A N self-interstitial next to an Al-on-Ga substitution in wurtzite GaN [No. 186] (in its lowest form at each charge) was studied in HSE (remark: it may have changed its form; not checked against measurements), where its defect level E(0/-1) − E_v, (001) biaxial strain of +2% equals 2.197 eV.